Simulation summary

r2SCAN+rVV10 gives a single N atom on free-standing graphene with a divacancy whose 4 edge carbons are substituted by O (at the transition state for permeation) (remark: bonds of the sheet break open) a distance to the membrane center plane of 1.21 Å, a Bader net charge Q_N of -0.83 e, a local magnetic moment of N (PAW sphere) of 0.04 μB, a nearest-neighbour N(guest)–C(sheet) separation of 1.26 Å, a max. atomic displacement (sheet) of 2.07 Å and a substrate deformation energy of 3.72 eV. r2SCAN+rVV10 predicts that one P atom on a free-standing trigonal-prismatic (1H) WS2 monolayer with one missing S in each face at the closest possible spacing (at the transition state for permeation) (remark: bonds of the sheet break open) has a distance to the membrane center plane of 0.00 Å, a Bader net charge Q_P of -0.68 e, a local magnetic moment of P (PAW sphere) of 0.04 μB, a nearest-neighbour P(guest)–W(sheet) separation of 2.21 Å, a max. atomic displacement (sheet) of 0.62 Å and a substrate deformation energy of 4.63 eV. r2SCAN+rVV10 predicts that one V atom on substrate-free monolayer 1H-MoSe2 with one vacant Mo site (at its most stable site) has an atom-to-midplane distance of the sheet of 0.00 Å, a Bader effective charge of V, positive for electron loss of 1.33 e, a Hirshfeld moment on V of 0.40 μB, a total spin magnetic moment of 1 μB, a nearest-neighbor V–Se distance of 2.46 Å and a nearest-neighbor V–Mo distance of 3.26 Å. r2SCAN+rVV10 predicts that one Se atom on free-standing graphene with a trivacancy (at the transition state for permeation) (remark: bonds of the sheet break open) has a distance to the membrane center plane of 0.00 Å, a Bader net charge Q_Se of 0.59 e, a local magnetic moment of Se (PAW sphere) of 0.13 μB, a nearest-neighbour Se(guest)–C(sheet) separation of 1.86 Å, a max. atomic displacement (sheet) of 0.53 Å and a substrate deformation energy of 1.82 eV. r2SCAN+rVV10 gives one B atom on a suspended h-BN monolayer with a six-atom vacancy formed by removing one ring (at the point of landing) a distance to the membrane center plane of 0.00 Å, a Bader net charge Q_B of 0.90 e, a local magnetic moment of B (PAW sphere) of 0.20 μB, a nearest-neighbour B(guest)–N(sheet) separation of 1.40 Å, a shortest distance from the guest B to the sheet's B of 1.83 Å and a max. atomic displacement (sheet) of 0.39 Å. r2SCAN+rVV10 gives one Zr atom on free-standing monolayer 1H-MoSe2 with two neighbouring empty Se columns (where it lands) (remark: this method missed its lab check) an atom-to-midplane distance of the sheet of 1.82 Å. r2SCAN+rVV10 gives a single Na adatom on free-standing pristine monolayer 1H-WSe2 under 2% biaxial tensile strain (at the saddle point for penetration through the sheet) an atom-to-midplane distance of the sheet of 0.20 Å, a Bader effective charge of Na, positive for electron loss of 0.78 e, a Hirshfeld moment on Na of 0.01 μB, a total spin magnetic moment of 1 μB, a nearest-neighbor Na–W distance of 2.45 Å and a nearest-neighbor Na–Se distance of 2.46 Å.